According to GGA-PBEsol, the barium strontium titanium oxide Ba₂SrTi₃O₉ (#65) ((001)-plane biaxial strain: -1%) has a unit-cell edge length a of 5.529 angstrom, a unit-cell parameter b of 16.57 angstrom, a unit-cell parameter c of 3.973 angstrom, a density of 5.928 g/cm3, an average distance from each atom to its closest neighbor of 2.116 angstrom and a minimum first-shell distance around Ba of 2.763 angstrom.
At the GGA-PBEsol level, intermetallic Mo₃Mn₃Pt₂ (#187) shows a unit-cell edge length a of 5.437 angstrom, a unit-cell parameter c of 4.223 angstrom, a density of 12.94 g/cm3 and an average distance from each atom to its closest neighbor of 2.567 angstrom.
At the LDA level, cubic barium stannate shows a unit-cell edge length a of 4.091 angstrom, a density of 7.371 g/cm3 and an average distance from each atom to its closest neighbor of 2.215 angstrom. When BaSnO3 (Pm-3m) is measured, a = 4.115 Å (cubic perovskite) and the density is 7.238 g/cm³.
According to r²SCAN, In₃GaP₂As₂ (#8) (+0.5% uniaxial deformation along [010]) has a unit-cell edge length a of 13.80 angstrom, a unit-cell parameter b of 4.186 angstrom, a unit-cell parameter c of 7.219 angstrom, a density of 5.063 g/cm3, an average distance from each atom to its closest neighbor of 2.487 angstrom and a minimum first-shell distance around In of 2.550 angstrom.
At the PBE+D3(BJ) level, romarchite (tin monoxide) ((001)-plane biaxial strain: +2.4%) shows a unit-cell edge length a of 3.929 angstrom, a unit-cell parameter c of 4.676 angstrom, a density of 6.197 g/cm3, an average distance from each atom to its closest neighbor of 2.264 angstrom, a minimum first-shell distance around O of 2.264 angstrom and a longest O–neighbour distance in the first coordination sphere of 2.264 angstrom. Experiment gives unstrained SnO (tetragonal, P4/nmm) a density of 6.45 g/cm³ (298 K). Experiment gives unstrained SnO (tetragonal, PbO type, P4/nmm) a = 3.799, c = 4.841 Å (X-ray powder diffraction).
At the r²SCAN level, Sc₂GeHfO₇ (#8) shows a unit-cell edge length a of 6.602 angstrom, a unit-cell parameter b of 8.789 angstrom, a unit-cell parameter c of 5.233 angstrom, a density of 5.059 g/cm3, an average distance from each atom to its closest neighbor of 1.876 angstrom and a lattice parameter β (conventional cell) of 101.6 deg.
At the GGA-PBE level, manganese(II) sulfide (#194) shows a unit-cell edge length a of 3.542 angstrom, a unit-cell parameter c of 5.929 angstrom, a density of 4.486 g/cm3, an average distance from each atom to its closest neighbor of 2.526 angstrom, a minimum first-shell distance around S of 2.526 angstrom and a longest S–neighbour distance in the first coordination sphere of 2.526 angstrom. Experiment gives MnS (Fm-3m) a density of 4 g/cm³.
According to PBE+D3(BJ), selenium monosulfide (#3) (under an applied pressure of 1.5 GPa) has a unit-cell edge length a of 4.816 angstrom, a unit-cell parameter b of 3.931 angstrom, a density of 4.203 g/cm3, an average distance from each atom to its closest neighbor of 2.212 angstrom, a longest S–neighbour distance in the first coordination sphere of 2.309 angstrom and a volume change of -7.420 %. Experimentally, SeS (phase not stated) at ambient pressure has a density of 3.056 g/cm³ (273 K).
According to GGA-PBE, Hf₂CO (#166) has a unit-cell edge length a of 3.260 angstrom, a unit-cell parameter c of 16.11 angstrom, a density of 12.93 g/cm3 and an average distance from each atom to its closest neighbor of 2.278 angstrom.
According to GGA-PBE, Ho4Pt5Ni2Si2 (Pbam) has a unit-cell edge length a of 6.788 angstrom, a unit-cell parameter b of 16.87 angstrom and a unit-cell parameter c of 4.022 angstrom.
According to GGA-PBEsol, the titanium gold copper silicide Ti₂AuCuSi₄ (#115) (under an applied pressure of 10 GPa) has a unit-cell edge length a of 3.559 angstrom, a unit-cell parameter c of 8.425 angstrom, a density of 7.292 g/cm3, an average distance from each atom to its closest neighbor of 2.531 angstrom, a minimum first-shell distance around Cu of 2.516 angstrom and a longest Cu–neighbour distance in the first coordination sphere of 2.519 angstrom.
At the GGA-PBEsol level, monoclinic GaAlO₃ ((001)-plane biaxial strain: +0.75%) shows a unit-cell edge length a of 12.21 angstrom, a unit-cell parameter b of 3.022 angstrom, a unit-cell parameter c of 5.696 angstrom, a density of 4.705 g/cm3, an average distance from each atom to its closest neighbor of 1.812 angstrom and a minimum first-shell distance around Ga of 1.941 angstrom.
At the rev-vdW-DF2 level, CdI2-type iron(II) iodide ((0001)-plane biaxial strain: +1%) shows a unit-cell edge length a of 3.998 angstrom, a unit-cell parameter c of 6.585 angstrom, a density of 5.641 g/cm3, an average distance from each atom to its closest neighbor of 2.811 angstrom, a minimum first-shell distance around I of 2.811 angstrom and a longest I–neighbour distance in the first coordination sphere of 2.811 angstrom. Experimentally, unstrained FeI2 (CdI2 type, P-3m1) has a = 4.04, c = 6.75 Å. Experimentally, unstrained FeI2 (P-3m1) has a density of 5.315 g/cm³.
At the PBE+U level, the silver zinc iron fluoride AgZnFeF₆ (#150) shows a unit-cell edge length a of 9.255 angstrom and a unit-cell parameter c of 4.952 angstrom.
According to PBE+U, the cobalt nickel molybdenum oxide CoNiMo₂O₈ (#12) has a unit-cell edge length a of 9.748 angstrom, a unit-cell parameter b of 8.870 angstrom, a unit-cell parameter c of 7.741 angstrom and a lattice parameter β (conventional cell) of 113.8 deg.
According to GGA-PBEsol, the cadmium mercury zinc sulfide CdHgZn₆S₈ (#156) has a unit-cell edge length a of 3.857 angstrom, a unit-cell parameter c of 25.59 angstrom, a density of 4.846 g/cm3, an average distance from each atom to its closest neighbor of 2.351 angstrom, a minimum first-shell distance around Cd of 2.471 angstrom and a longest Cd–neighbour distance in the first coordination sphere of 2.493 angstrom.